## monoclinic Bi3SbSe3Te3 [Pm], sheet, 2-layer slab
DFT-LDA results
electron effective mass: 0.10 m_e

## monoclinic Rb2N2O3S3 [Pm]
AM05 results
electron effective mass: 1.25 m_e

## tetragonal Ag4TiS4 [I-42m]
DFT (PBEsol) results
remark: doubtful
electron effective mass: 0.95 m_e

## beta-PbO [Pbcm], sheet, 3-layer slab
r2SCAN meta-GGA results
electron effective mass: 0.34 m_e

## HfSnS4 [Imma]
DFT (PBE) results
electron effective mass: 0.19 m_e

## monoclinic Al6Ga2Te3Se5 [Pm]
r2SCAN+D3(BJ) results
remark: doubtful
electron effective mass: 0.47 m_e

## GeSi5N8 [Pm]
r2SCAN meta-GGA results
electron effective mass: 0.44 m_e

## tetragonal YLuV2O8 [I-4m2]
DFT (PBE) results
electron effective mass: 1.19 m_e